When MoSnS4 (No. 187) is calculated with r²SCAN+D3(BJ) (remark: doubtful: the gap is so narrow that the bands may be inverted), the hole mass (harmonic mean over directions) is 0.933 m_e.
When TaVO5 (No. 11) (uniaxially strained by +1% along [100], zero transverse strain) is calculated with GGA-PBEsol, the hole mass (harmonic mean over directions) is 2.456 m_e, the energy relative to the unstrained cell is 0.707 meV/atom and the uniaxial stress, positive in tension is 2.129 GPa.
When PbGeSSe (No. 160) is calculated with GGA-PBE, the hole mass (harmonic mean over directions) is 0.205 m_e.
We ran revPBE+D3(BJ) on InGa3Al2N6 (No. 156) and found that its hole mass (harmonic mean over directions) is 0.598 m_e.
We ran WC on GaAl6P7 (No. 8) and found that its hole mass (harmonic mean over directions) is 0.323 m_e.
We ran GGA-PBE on Al5PAs2Sb2 (Cm) (-2.4% uniaxial strain along [001]) and found that its hole mass (harmonic mean over directions) is 0.336 m_e, its energy relative to the unstrained cell is 5.127 meV/atom and its uniaxial stress, positive in tension is -2.682 GPa.
When InGaSeTe (P3m1) (+3.6% shear strain between [11-20] and [1-100]) is calculated with PBE+D3(BJ) (remark: doubtful: the gap is so narrow that the bands may be inverted), the hole mass (harmonic mean over directions) is 0.119 m_e.
When silicon(IV) oxide (SiO2) (No. 182) (ε_biax = +1.5% in the (11-20) plane) is calculated with GGA-PBE (remark: doubtful), the hole mass (harmonic mean over directions) is 1.731 m_e.
We ran GGA-PBEsol on α-caesium tin bromide (biaxially strained by +2.4% in the (001) plane, cell otherwise fixed) and found that its hole mass (harmonic mean over directions) is 0.053 m_e and its mean in-plane stress, positive in tension is 1.230 GPa.
We ran GGA-PBEsol on α-LiH2N (I-4) (+2.25% shear strain between [001] and [110]) (remark: doubtful) and found that its hole mass (harmonic mean over directions) is 4.073 m_e.
When Ga2B3N3P2 (No. 8) (at 10 GPa) is calculated with GGA-PBEsol, the hole mass (harmonic mean over directions) is 0.372 m_e.
When ordered W0.5Mo0.5Te2 (No. 187) is calculated with LDA (remark: doubtful), the hole mass (harmonic mean over directions) is 1.302 m_e.
We ran r²SCAN on CaGaGeH (No. 156) (ε_biax = -1% in the (0001) plane) and found that its hole mass (harmonic mean over directions) is 0.151 m_e, its energy relative to the unstrained cell is 2.262 meV/atom and its mean in-plane stress, positive in tension is -1.938 GPa.
When Y3Sc2In3N8 (No. 6) is calculated with GGA-PBE (remark: doubtful), the hole mass (harmonic mean over directions) is 3.057 m_e.
We ran GGA-PBE on Zr4N4SO (No. 8) and found that its hole mass (harmonic mean over directions) is 0.784 m_e.
When 21R-SiC (R3m) (+2% biaxial strain in the (0001) plane, other dimensions held) is calculated with RPBE, the hole mass (harmonic mean over directions) is 0.510 m_e. In the lab, unstrained SiC (6H, P63mc) shows a hole mass of 1 m_e.
We ran RPBE on BaMgF2Br2 (No. 8) (at the lattice parameters of BaMgF2Cl2) (remark: doubtful) and found that its hole mass (harmonic mean over directions) is 1.108 m_e.
When 4H-germanium carbide is calculated with r²SCAN, the hole mass (harmonic mean over directions) is 0.434 m_e.
When Li2Sr6SbAsO12 (No. 148) (ε_biax = -0.8% in the (11-20) plane) is calculated with GGA-PBEsol (remark: doubtful), the hole mass (harmonic mean over directions) is 1.984 m_e.
We ran GFN1-xTB (tight binding) on ordered Ge0.1Si0.9 (No. 160) and found that its hole mass (harmonic mean over directions) is 0.288 m_e, its shear modulus (Hill average) is 45.19 GPa, its Young's modulus (Hill average) is 114.8 GPa, its elastic constant C11 is 150.3 GPa and its elastic constant C12 is 53.47 GPa.
When Cu3VSe2S2 (No. 35) (ε_biax = +2.4% in the (010) plane) is calculated with GGA-PBE, the hole mass (harmonic mean over directions) is 0.697 m_e, the energy relative to the unstrained cell is 5.176 meV/atom and the mean in-plane stress, positive in tension is 1.685 GPa.
We ran PW91 on GeFCl (No. 129) and found that its hole mass (harmonic mean over directions) is 0.820 m_e.
We ran WC on Pb2ZrHfO6 (No. 107) and found that its hole mass (harmonic mean over directions) is 0.564 m_e.
We ran LDA on Ga7Te10 (R32) (at 6 GPa) and found that its hole mass (harmonic mean over directions) is 1.115 m_e.
When GeBi2Sb2Te7 (No. 156) is calculated with LDA (remark: doubtful: the gap is so narrow that the bands may be inverted), the hole mass (harmonic mean over directions) is 0.059 m_e.
When calcium difluoride (CaF2) (No. 62) is calculated with LDA, the hole mass (harmonic mean over directions) is 2.132 m_e.
When yttrium(III) oxide (Y2O3) (No. 167) (ε_biax = -0.75% in the (0001) plane) is calculated with GGA-PBEsol (remark: doubtful), the hole mass (harmonic mean over directions) is 1.947 m_e.
We ran GGA-PBE on HfZr2TiO8 (No. 6) (ε_biax = -3% in the (001) plane) and found that its hole mass (harmonic mean over directions) is 3.543 m_e, its energy relative to the unstrained cell is 5.612 meV/atom and its mean in-plane stress, positive in tension is -1.207 GPa.
We ran GGA-PBEsol on Y2ZrO5 (No. 63) and found that its hole mass (harmonic mean over directions) is 1.662 m_e.
When lead zirconate titanate 50/50 (Pb2ZrTiO6) (No. 99) is calculated with LDA, the hole mass (harmonic mean over directions) is 0.491 m_e.
When ordered Zr0.8Hf0.2O2 (No. 71) (at 12 GPa) is calculated with GGA-PBEsol (remark: doubtful), the hole mass (harmonic mean over directions) is 0.696 m_e.
We ran RPBE on Ba4GaTaO8 (No. 12) ([100] axis strained uniaxially by +3.6%) (remark: doubtful) and found that its hole mass (harmonic mean over directions) is 4.267 m_e.